Within r2SCAN, the a-type threading dislocation in GaN (space group P63mc) (Burgers vector 1/3⟨11-20⟩, line along [0001], glide plane (1-100), core structure: 5/7 ring, dipole array with cores 17 Å apart) (remark: not checked against measurements) is found to have a θ_min (dislocation core) of 81 deg, a maximum bond angle at the dislocation core of 135 deg, a (ΔV/V_bulk)_min of the atomic Voronoi cells at the core of -8.0 % and a most positive relative deviation of a core atom's Voronoi cell volume from its bulk value of 18.4 %. Within r2SCAN, the perfect screw dislocation in BAs (space group F-43m) (Burgers vector 1/2⟨110⟩, line along ⟨110⟩, core structure: shuffle set, in the middle of a six-membered ring, dipole array with cores 17 Å apart) (remark: not checked against measurements) is found to have a θ_min (dislocation core) of 93 deg, a maximum bond angle at the dislocation core of 127 deg, a (ΔV/V_bulk)_min of the atomic Voronoi cells at the core of -2.0 % and a most positive relative deviation of a core atom's Voronoi cell volume from its bulk value of 3.6 %. The 90° Shockley partial dislocation in ZnSe (space group F-43m) (Burgers vector 1/6⟨112⟩, line along ⟨110⟩, glide plane (111), core structure: glide set, unreconstructed, dipole array with cores 19 Å apart) was studied in r2SCAN (remark: not checked against measurements), where its θ_min at the Zn core equals 89 deg, its θ_max at the Zn core equals 121 deg, its lowest Voronoi volume change per atom with respect to the bulk, Zn core equals -3.9 % and its max[(V_Voronoi − V_bulk)/V_bulk] over atoms at the Zn core equals 13.4 %. Within r2SCAN, the pure-edge Lomer dislocation with b = a/2⟨110⟩ in BN (space group F-43m) (b = 1/2⟨110⟩, line direction ⟨110⟩, slip plane (001), lowest-energy core found, periodic dislocation dipole, core separation 11 Å) (remark: not checked against measurements; the crystal between the cell's cores is strongly sheared) is found to have a θ_min at the B core of 101 deg, a θ_max at the B core of 132 deg, a lowest Voronoi volume change per atom with respect to the bulk, B core of -12.7 % and a max[(V_Voronoi − V_bulk)/V_bulk] over atoms at the B core of 36.6 %.